Computed values

monoclinic ordered In0.125Al0.875N in Cm, phosphorus-on-nitrogen substitution (P_N), ordered alloy, Wyckoff position 2a, coordinated by 4 Al at an average distance of 1.94 Å by DFT (r2SCAN) (remark: this charge state isn't settled) -> Bader charge of the P atom (defect charge +6) 2.03 e, Bader charge of the P atom (defect charge +3) -0.44 e, Bader charge of the P atom (defect charge +2) -1.06 e, Bader charge of the P atom (defect charge +1) -1.79 e, Bader charge of the P atom (defect charge 0) -2.34 e
alpha-silicon nitride, phosphorus-on-silicon substitution (P_Si), 6c site, 4-fold coordinated by nitrogen, average site–N distance 1.73 Å by DFT (r2SCAN) -> Bader charge of the P atom (defect charge +1) 3.62 e, Bader charge of the P atom (defect charge -1) 2.17 e
monoclinic As2Se3 in P21/c, interstitial P by r2SCAN+rVV10 -> Bader charge of the P atom (defect charge +3) 0.44 e, Bader charge of the P atom (defect charge +1) 0.19 e, Bader charge of the P atom (defect charge 0) 0.01 e, Bader charge of the P atom (defect charge -1) -0.09 e, Bader charge of the P atom (defect charge -3) 0.00 e
orthorhombic disilicon dinitride oxide (Si2ON2) in Cmc2_1, phosphorus-on-nitrogen substitution (P_N) by DFT (r2SCAN) (remark: this charge state isn't settled) -> Bader charge of the P atom (defect charge -3) -1.86 e
β-Ga2O3 in C2/m, interstitial P by DFT (r2SCAN) -> Bader charge of the P atom (defect charge +5) 3.89 e, Bader charge of the P atom (defect charge +3) 2.51 e, Bader charge of the P atom (defect charge +1) 1.32 e, Bader charge of the P atom (defect charge -1) 0.21 e
wurtzite cadmium selenide in P6_3mc, phosphorus-on-cadmium substitution (P_Cd) by r2SCAN+rVV10 -> Bader charge of the P atom (defect charge +3) 0.57 e, Bader charge of the P atom (defect charge +2) 0.50 e, Bader charge of the P atom (defect charge +1) 0.42 e, Bader charge of the P atom (defect charge 0) 0.32 e
cubic dysprosium oxide (Dy2O3) in Ia-3, phosphorus-on-oxygen substitution (P_O) by DFT (r2SCAN) -> Bader charge of the P atom (defect charge +5) 2.31 e, Bader charge of the P atom (defect charge +1) -0.54 e, Bader charge of the P atom (defect charge -1) -1.65 e
polar orthorhombic zirconia, phosphorus-on-zirconium substitution (P_Zr) by DFT (r2SCAN) -> Bader charge of the P atom (defect charge +1) 3.86 e, Bader charge of the P atom (defect charge -1) 2.32 e
triclinic ordered Hf0.5Zr0.5O2 in P-1, phosphorus-on-oxygen substitution (P_O), ordered alloy, Wyckoff position 2i with 1 Hf, 2 Zr and 1 O neighbors at an average distance of 2.20 Å by DFT (r2SCAN) -> Bader charge of the P atom (defect charge +5) 2.38 e, Bader charge of the P atom (defect charge +3) 0.99 e, Bader charge of the P atom (defect charge +1) -0.26 e, Bader charge of the P atom (defect charge -1) -1.36 e
gallium antimonide (GaSb), phosphorus-on-gallium substitution (P_Ga) by r2SCAN+rVV10 -> Bader charge of the P atom (defect charge +2) -0.53 e, Bader charge of the P atom (defect charge +1) -0.46 e, Bader charge of the P atom (defect charge 0) -0.39 e
aluminum nitride (AlN), phosphorus-on-aluminum substitution (P_Al) by DFT (r2SCAN) -> Bader charge of the P atom (defect charge +2) 3.47 e, Bader charge of the P atom (defect charge 0) 1.93 e, Bader charge of the P atom (defect charge -2) 0.42 e
α-calcium fluoride, phosphorus-on-fluorine substitution (P_F) by DFT (r2SCAN) -> Bader charge of the P atom (defect charge -2) -1.94 e
orthorhombic silicon carbodiimide nitride (Si2CN4) in Aea2, phosphorus-on-nitrogen substitution (P_N), lattice site of multiplicity 8 and Wyckoff letter b, bonded to 1 C, bond lengths averaging 1.21 Å by DFT (r2SCAN) -> Bader charge of the P atom (defect charge +2) 0.98 e, Bader charge of the P atom (defect charge +1) 0.44 e, Bader charge of the P atom (defect charge 0) 0.04 e
2H-molybdenum diselenide in P6_3/mmc, phosphorus-on-selenium substitution (P_Se) by r2SCAN+rVV10 -> Bader charge of the P atom (defect charge 0) -0.53 e, Bader charge of the P atom (defect charge -1) -0.58 e
tetragonal barium titanate in P4mm, phosphorus-on-titanium substitution (P_Ti) by DFT (r2SCAN) (remark: the perfect host is probably unstable at 0 K) -> Bader charge of the P atom (defect charge +1) 3.85 e
monoclinic boron carbide (B4C) in Cm, phosphorus-on-carbon substitution (P_C), substitutional site 2a, coordination number 6 with B ligands, mean bond length at the site 1.74 Å by DFT (r2SCAN) -> Bader charge of the P atom (defect charge +1) -1.37 e, Bader charge of the P atom (defect charge -1) -0.83 e